First-principles data

formula  system  theory  remark  result
cleavage of SiH4* into SiH3* + H* on a tetragonal WSi2(112) slab terminated by Si and pre-covered by 4.0 N(CH3)2 per nm²  1.24 nm² surface supercell  RPBE//rev-vdW-DF2  the reactant is unbound in this method, so this means little  activation barrier from the adsorbed reactant 1.33 eV
surface reaction CH3CCH_ads → CH3C_ads + CH_ads at the Co/Si-terminated (110) surface of CoSi2  -  optB88-vdW//rev-vdW-DF2  the same calculation in rev-vdW-DF2 missed its lab check  activation barrier from the adsorbed reactant 1.70 eV; energy of the transition state relative to the gas-phase reactant -0.74 eV
the reaction SiF2CH3* → CH3* + SiF2* on Si/Ti-terminated Ti5Si3(0001)  -  RPBE//rev-vdW-DF2  the program warned about an electronic state  activation barrier from the adsorbed reactant 1.61 eV
reaction Co(tmeda)(C2H4)* → Co(C2H4)* + tmeda* on Co(0001)  tmeda: tetramethylethylenediamine  optB88-vdW//rev-vdW-DF2  the same calculation in rev-vdW-DF2 missed its lab check; the barrier may be too low, as DFT didn't follow the whole path  activation barrier from the adsorbed reactant 1.16 eV
the reaction N2* → 2 N* on Ru(10-15) precovered with 8.9 NH per nm²  1.35 nm² cell  rev-vdW-DF2  this method missed its lab check on clean surfaces' barriers; the barrier may be too high, as the path starts above the reactants' lowest state  activation barrier from the adsorbed reactant 0.97 eV; energy of the transition state relative to the gas-phase reactant 0.78 eV; energy of the transition state less that on the clean surface, both relative to the gas 1.26 eV
surface reaction Al(N(CH3)2)3Cl(ads) → Al(N(CH3)2)2Cl(ads) + N(CH3)2(ads) on RuAl(110) with mixed Al/Ru termination  -  rev-vdW-DF2  this method missed its lab check  activation barrier from the adsorbed reactant 0.36 eV
bond scission in adsorbed SiH2Br2 yielding SiH2Br* + Br* on the Si/Ti-terminated (131) plane of the C54 polymorph of TiSi2 (Miller indices for a < b < c)  -  RPBE//rev-vdW-DF2  an adsorbate has partly split; it probably has a faster way to split  activation barrier from the adsorbed reactant 0.08 eV
splitting of CCHC(O)O* into co-products CHC* and CO2* on the (111) face of platinum  -  r2SCAN+rVV10//rev-vdW-DF2  the same calculation in rev-vdW-DF2 missed its lab check  activation barrier from the adsorbed reactant 1.10 eV
dissociation of adsorbed BH3 into adsorbed BH2 and H on Cl-precovered Mo(321) (7.2 Cl atoms per nm²)  1.11 nm² surface supercell  rev-vdW-DF2  this method missed its lab check on clean surfaces' barriers; the layer rearranges into a higher form than its reference, and a lower one may exist  activation barrier from the adsorbed reactant 0.00 eV; reverse activation barrier from the separately adsorbed products 0.52 eV; energy of the transition state less that on the clean surface, both relative to the gas 0.50 eV
dissociation of adsorbed H2O into adsorbed OH and H on F-precovered Rh(111) (11.9 F atoms per nm²)  1.01 nm² surface supercell  optB88-vdW//rev-vdW-DF2  the same calculation in rev-vdW-DF2 missed its lab check on clean surfaces' barriers  activation barrier from the adsorbed reactant 2.59 eV; reverse activation barrier from the separately adsorbed products 0.54 eV; energy of the transition state relative to the gas-phase reactant 1.07 eV; energy of the transition state less that on the clean surface, both relative to the gas 0.64 eV
CH3CHCH2(ads) → CH2CHCH2(ads) + H(ads) on Si-terminated IrSi(011), axes b < a < c, at an Cl precoverage of 5.1 nm⁻²  1.57 nm² surface supercell  rev-vdW-DF2  this method missed its lab check on clean surfaces' barriers; the layer rearranges into a higher form than its reference, and a lower one may exist  activation barrier from the adsorbed reactant 0.48 eV; reverse activation barrier from the separately adsorbed products 0.62 eV; energy of the transition state less that on the clean surface, both relative to the gas 0.40 eV
reaction Al(C2H5)(Cp)* → Al(C2H5)* + (Cp)* on Al/Cu-terminated η2-CuAl(001) (axes b < c < a)  -  optB88-vdW//rev-vdW-DF2  the same calculation in rev-vdW-DF2 missed its lab check  activation barrier from the adsorbed reactant 0.01 eV
reaction Hf(CpH)(NH2)Cl2* → Hf(CpH)(NH2)Cl* + Cl* on Hf/N-terminated HfN(100)  -  rev-vdW-DF2  this method missed its lab check  activation barrier from the adsorbed reactant 0.31 eV
the reaction SiClF3* → SiClF2* + F* on Si-terminated Mo5Si3(110)  -  optB88-vdW//rev-vdW-DF2  the same calculation in rev-vdW-DF2 missed its lab check; DFT didn't follow the whole path  activation barrier from the adsorbed reactant 0.81 eV; energy of the transition state relative to the gas-phase reactant 0.45 eV
reaction Zr(CH3)Cp2* → ZrCp2* + CH3* on Al-terminated D023-ZrAl3(110)  -  r2SCAN+rVV10//rev-vdW-DF2  the same calculation in rev-vdW-DF2 missed its lab check  activation barrier from the adsorbed reactant 0.54 eV
decomposition of AlH(CH3)2* to Al(CH3)2* + H* over Al/Ni-terminated NiAl(110) in the presence of coadsorbed CH2CHCH2 (3.2 nm⁻²)  0.94 nm² surface supercell  optB88-vdW//rev-vdW-DF2  the same calculation in rev-vdW-DF2 missed its lab check on clean surfaces' barriers  activation barrier from the adsorbed reactant 0.33 eV; energy of the transition state relative to the gas-phase reactant -1.42 eV; energy of the transition state less that on the clean surface, both relative to the gas 0.22 eV
elementary step SiH3Cl* → SiH3* + Cl* on the Si-terminated (111) surface of NiSi2 at a preadsorbed Si coverage of 15.6 nm⁻²  1.15 nm² surface supercell  rev-vdW-DF2  this method missed its lab check on clean surfaces' barriers  activation barrier from the adsorbed reactant 0.71 eV; energy of the transition state relative to the gas-phase reactant 0.45 eV; energy of the transition state less that on the clean surface, both relative to the gas 0.20 eV
(CH3)2NNH2* dissociation to CH3N(CH2)NH2* + H* on CH2CHCH2/Ir(111) with 2.9 CH2CHCH2 species/nm²  1.03 nm² surface supercell  r2SCAN+rVV10//rev-vdW-DF2  the same calculation in rev-vdW-DF2 missed its lab check on clean surfaces' barriers; the layer rearranges into a higher form than its reference, and a lower one may exist  activation barrier from the adsorbed reactant 0.61 eV; energy of the transition state less that on the clean surface, both relative to the gas 0.66 eV
bond cleavage in adsorbed CH3CH2CH yielding CH3CH2C* + H* on the Mo/Si termination of tetragonal MoSi2(110)  -  r2SCAN+rVV10//rev-vdW-DF2  the same calculation in rev-vdW-DF2 missed its lab check  activation barrier from the adsorbed reactant 0.22 eV
the reaction NiCl2* → NiCl* + Cl* on Ni/Si-terminated NiSi(111) precovered with 6.9 Cl per nm²  1.16 nm² cell  rev-vdW-DF2  this method missed its lab check on clean surfaces' barriers; the layer rearranges into a higher form than its reference, and a lower one may exist; the saddle has no imaginary mode on a rigid slab  activation barrier from the adsorbed reactant 0.54 eV; reverse activation barrier from the separately adsorbed products 1.00 eV
SiH2(CH3)2(a) → SiH(CH3)2(a) + H(a) on the W(110) facet  -  optB88-vdW//rev-vdW-DF2  the same calculation in rev-vdW-DF2 missed its lab check; it probably has a faster way to split  activation barrier from the adsorbed reactant 0.06 eV; energy of the transition state relative to the gas-phase reactant -2.09 eV
elementary step SiHI2* → SiI2* + H* on the Si-terminated (110) surface of Mo3Si at a preadsorbed Si coverage of 11.8 nm⁻²  1.35 nm² surface supercell  RPBE//rev-vdW-DF2  -  activation barrier from the adsorbed reactant 0.71 eV; energy of the transition state less that on the clean surface, both relative to the gas 0.89 eV
surface reaction COH(a) → CO(a) + H(a) on the Si termination of HfSi(210) (unit cell axes b < c < a)  -  rev-vdW-DF2  this method missed its lab check  activation barrier from the adsorbed reactant 0.59 eV
reaction ScCp2Cl* → ScCp2* + Cl* on Al/Sc-terminated Al3Sc(111) precovered with 3.4 CH3CH(CH2)CH3 per nm²  2.03 nm² surface supercell  rev-vdW-DF2  this method missed its lab check on clean surfaces' barriers; the barrier may be too high, as the path starts above the reactants' lowest state  activation barrier from the adsorbed reactant 1.50 eV; energy of the transition state relative to the gas-phase reactant 0.98 eV
*AlH2I → *AlHI + *H on Ni2Al3(10-11) (Al-terminated)  -  rev-vdW-DF2  this method missed its lab check  activation barrier from the adsorbed reactant 0.52 eV; energy of the transition state relative to the gas-phase reactant -1.99 eV
ScSi(010) surface reaction cyclo[CCHCHCHCH](ad) → cyclo[CCCHCHCH](ad) + H(ad) (Sc/Si-terminated, axis convention c < a < b)  -  rev-vdW-DF2  this method missed its lab check  activation barrier from the adsorbed reactant 1.21 eV
elementary step SiHCl3* → SiCl3* + H* on the Si termination of TaSi2(10-12) at 7.9 nm⁻² Br precoverage  1.53 nm² surface supercell  rev-vdW-DF2  this method missed its lab check on clean surfaces' barriers; the surface itself rearranges; the layer has a lower arrangement that the search missed; the barrier may be too high, as the path starts above the reactants' lowest state; the layer rearranges into a higher form than its reference, and a lower one may exist; may include a further rebuilding of the surface  activation barrier from the adsorbed reactant 2.18 eV